K2P2S6 in #71; r²SCAN + spin-orbit coupling; undoped Seebeck coefficient (900 K): -90 μV/K
AgCuIn2Te4 in I-4, electrons; r²SCAN + spin-orbit coupling (remark: The undoped crystal's own electrons and holes change the coefficient by 10 μV/K or more up to 10¹⁸ per cm³ at 600 K and up to 10¹⁸ at 900 K, and the second set's often at heavier doping and lower temperature too. Those values hang on the gap, and on giving electrons and holes the same relaxation time. r2SCAN usually makes a gap too narrow. HSE06 gives these bands a gap of 0.75 eV); highest power factor over relaxation time (300 K): 2.7 ×10¹⁰ W/(m K² s); highest power factor over relaxation time (600 K): 9.4 ×10¹⁰ W/(m K² s); highest power factor over relaxation time (900 K): 21 ×10¹⁰ W/(m K² s)
Ag3Sn2Si3P6 in I-43m, Sn 3d5/2 core level; HSE06 hybrid DFT; binding energy from the valence band top: 483.16 eV
GaLiMoRu in #216, T/K = 600; r2SCAN meta-GGA; frequency below which heat is carried in 100 nm grains (50%): 110 cm-1; frequency below which heat is carried in 100 nm grains (90%): 197 cm-1
CsCrCl3 (cesium trichlorochromate(II)) in #15; r²SCAN+U+rVV10; highest phonon frequency: 328 cm-1; highest longitudinal phonon frequency at gamma: 328 cm-1; mean phonon frequency: 143 cm-1; Debye temperature of the mean phonon frequency: 275 K; widest phonon gap: 21 cm-1; zero point energy: 26.7 meV/atom
langasite-type Al3Ca3NbO14Si2, electron carriers; HSE06 + spin-orbit coupling; Seebeck coefficient at 600 K (doping 1e+18 per cm³): -773 μV/K; Seebeck coefficient at 600 K (doping 1e+19 per cm³): -575 μV/K; Seebeck coefficient at 600 K (doping 1e+20 per cm³): -376 μV/K; Seebeck coefficient at 600 K (doping 1e+21 per cm³): -176 μV/K
AlGa3Sb4 in #215, electron carriers; r²SCAN + spin-orbit coupling (remark: The undoped crystal's own electrons and holes change the coefficient by 10 μV/K or more up to 10¹⁸ per cm³ at 600 K and up to 10¹⁹ at 900 K, and the second set's often at heavier doping and lower temperature too. Those values hang on the gap, and on giving electrons and holes the same relaxation time. r2SCAN usually makes a gap too narrow. HSE06 gives these bands a gap of 0.83 eV); Seebeck coefficient at 600 K (doping 1e+18 per cm³): -462 μV/K; Seebeck coefficient at 600 K (doping 1e+19 per cm³): -280 μV/K; Seebeck coefficient at 600 K (doping 1e+20 per cm³): -123 μV/K; Seebeck coefficient at 600 K (doping 1e+21 per cm³): -65 μV/K
B6Ba7CrO18 in #2; r²SCAN+U (remark: without LO-TO splitting); top optical phonon: 1316 cm-1
Cr2NiS4 in #12; r²SCAN and PBEsol+U; electronic permittivity: 14.3; ionic permittivity: 5.21; refractive index: 3.78; birefringence: 0.319; reflectance below the gap: 0.339; electronic polarisability: 22.0 Å³ per formula unit
O8V3Zn2 in #1; r²SCAN+U; mean on site force constant (Zn): 162 N/m; mean on site force constant (V): 371 N/m; mean on site force constant (O): 229 N/m
BaSrZn2F8 in I-4, at 300 K; r2SCAN meta-GGA; lattice thermal conductivity within one 100 nm grain (a): 1.2 W/(m K); lattice thermal conductivity within one 100 nm grain (b): 1.2 W/(m K); lattice thermal conductivity within one 100 nm grain (c): 1.0 W/(m K)
Cl6FeK3Na in #15; r²SCAN+U+rVV10 and HSE06; highest polar longitudinal frequency: 266 cm-1
AlCOSc in #186; r²SCAN + spin-orbit coupling; undoped Seebeck coefficient (900 K): -154 μV/K
SrSi(BO3)2 in R-3, at 300 K; r2SCAN meta-GGA; lattice thermal conductivity: 11 W/(m K); isotopically pure lattice thermal conductivity: 12 W/(m K); lattice thermal conductivity in 100 nm grains: 7.6 W/(m K); lattice thermal diffusivity: 4.8 mm²/s; isochoric heat capacity: 2.39 MJ/(m³ K); heat capacity weighted anharmonic linewidth percent of frequency: 1.3
B2CoO6Sn in #148; r²SCAN+U; energy of formation: -2.21 eV/atom
Co6Ge6Ti in #191; r2SCAN meta-GGA; bulk modulus: 188 GPa